| Crystal | Space group | Functional | Result |
|---|---|---|---|
| orthorhombic Rh₃CuNi₄ | #65 | SevenNet-l3i5 (machine-learned potential) | bulk modulus 210 GPa |
| LuCuAl | P-62m | PBEsol | computed band gap 0.00 eV |